{"formula": "monoclinic SnSbTe3", "sg": "P2_1/m, no. 11", "xc": "r2SCAN", "formation energy from the elements [eV atom⁻¹]": -0.17}
{"formula": "rhombohedral Sc4C2S", "sg": "R-3m, no. 166", "xc": "r2SCAN", "formation energy from the elements [eV atom⁻¹]": -1.14}